Calculated properties

At the r²SCAN+rVV10 level, CePtBi (F-43m) shows a nearest neighbours (Ce–Pt) of 2.96 Å and a nearest neighbours (Pt–Bi) of 2.96 Å.
At the r²SCAN+rVV10 shifted to the HSE06 gap level, Cs2PaI2Br4 (C2/m, #12) shows a refractive index at 589 nm (at 24° from c) of 1.81, a refractive index at 589 nm (along b) of 1.82 and a refractive index at 589 nm (at 23° from a) of 1.86.
According to r²SCAN+rVV10, TlGdS2 (R-3m, #166) has a bulk modulus of 51 GPa.
At the r2SCAN meta-GGA level, YCoB4 (I4/mmm, #139) shows a states at the Fermi level of 0.22 per eV per atom.
At the r²SCAN+rVV10 level, Tb4Bi3 (I-43d) (remark: metallic, and in good metals electrons carry most of the heat) shows a bulk over shear modulus of 1.99, a longitudinal sound speed of 3.25 km/s, a transverse sound speed of 1.78 km/s, a mean sound speed of 1.99 km/s, a Debye temperature of 192 K and a minimum lattice thermal conductivity of 0.40 W/(m K).
At the r2SCAN meta-GGA level, CaMgGeO4 olivine shows a mean Bader basin volume (Ca) of 12.0 Å³, a mean Bader basin volume (Mg) of 4.8 Å³, a mean Bader basin volume (Ge) of 8.2 Å³ and a mean Bader basin volume (O) of 16.1 Å³.
At the r²SCAN + SOC level, Li2PbThTe4 (P2/m) shows a valence spin splitting of 0.00 meV, a valence spin splitting coefficient α of 0.00 eV Å, a conduction spin splitting of 0.00 meV and a conduction spin splitting coefficient α of 0.00 eV Å.
According to r²SCAN+rVV10 shifted to the HSE06 gap, CsCe2AgS5 (I4/mcm, #140) has a refractive index at 589 nm (across c) of 2.91 and a refractive index at 589 nm (along c) of 2.70.
According to r²SCAN+rVV10, PtN2Se2 (C2/m) has an elastic constant (C44) of 4.5 GPa, an elastic constant (C55) of 4.2 GPa, an elastic constant (C66) of 32.3 GPa, an elastic constant (C15) of -1.3 GPa, an elastic constant (C25) of 1.1 GPa and an elastic constant (C35) of -0.9 GPa.
According to r2SCAN meta-GGA, Mg4RuIrSn2 (P-6m2, #187) has a shear modulus of 41.0 GPa, a Young's modulus of 108 GPa, a Poisson ratio of 0.31, a density of 6.77 g/cm³, a hydrostatic bulk modulus of 92.0 GPa and a universal anisotropy index of 0.38.
At the r²SCAN+rVV10 level, KTl2YCl6 (P21/c, #14) shows a distance to the next valence band of 0.00 eV.
According to r²SCAN+U shifted to the HSE06 gap, LiAc2WO6 (P21/c, #14) has a refractive index at 589 nm (along b) of 2.22, a refractive index at 589 nm (at 7° from a) of 2.30 and a refractive index at 589 nm (nearly perpendicular to the ab plane) of 2.49.
According to r2SCAN meta-GGA, Cu3MgO4 (Pmm2, #25) has a nearest neighbours (Cu–O) of 1.91 Å and a nearest neighbours (Mg–O) of 2.01 Å.
According to r²SCAN+rVV10, GdZnInSe3 (Cmcm) has a quadrupole coupling size (Zn) of 9.16 MHz, a highest NQR line (Zn) of 2.71 MHz, a field gradient Vzz (In) of -1.35 ×10²¹ V/m², a field gradient's asymmetry (In) of 0.86, a quadrupole coupling size (In) of 25.2 MHz and a highest NQR line (In) of 3.94 MHz.
At the r2SCAN meta-GGA level, La2Rh4Ge3P (P-4m2) shows a resistivity times mean free path along worst axis of 37.6 ×10⁻¹⁶ Ω m².
At the r²SCAN+U level, Na2SrV3O9 (P21/c, #14) shows a distance to the next valence band of its spin of 0.00 eV.
At the r2SCAN meta-GGA level, Sc2Au3Zn (P-3m1, #164) shows a states at the Fermi level of 0.48 per eV per atom.
According to r2SCAN meta-GGA, YHf4S8 (R-3m, #166) (remark: metallic, and in good metals electrons carry most of the heat) has a bulk over shear modulus of 1.47, a longitudinal sound speed of 4.49 km/s, a transverse sound speed of 2.68 km/s, a mean sound speed of 2.97 km/s, a Debye temperature of 315 K and a minimum lattice thermal conductivity of 0.70 W/(m K).
According to r2SCAN meta-GGA, Y2Au3InAl4 (P-4m2, #115) has a plasma frequency of 4.98 eV, a rms Fermi velocity of 7.84 ×10⁵ m/s, a resistivity times mean free path of 16.3 ×10⁻¹⁶ Ω m², a lowest plasma frequency of 3.61 eV, a highest plasma frequency of 5.54 eV and a resistivity times mean free path along best axis of 13.3 ×10⁻¹⁶ Ω m².
At the r2SCAN meta-GGA level, the 119Sn Mössbauer effect in TaPd12Sn3 (P4/mmm, #123) shows a mean isomer shift against CaSnO3 or SnO2 of 1.67 mm/s.
At the r2SCAN meta-GGA level, Sr6Pd3Au (P21/m) shows a formation energy of -0.52 eV/atom.
At the r²SCAN+rVV10 level, CsK2Bi2Br9 (P321, #150) shows an energy above hull of 48 meV/atom, a cohesive energy of 2.84 eV/atom, a density of 4.31 g/cm³ and a formation energy with spin-orbit coupling of -1.280 eV/atom.
According to r²SCAN+U, elpasolite Cs2KFeF6 has a mean spins with what they induce (Fe) of 5 μB.
According to r2SCAN meta-GGA, BaRu2Sn2B (P4/mmm) has a reflectance (450 nm) of 42 %, a reflectance (550 nm) of 40 %, a reflectance (633 nm) of 47 % and a reflectance (650 nm) of 48 %.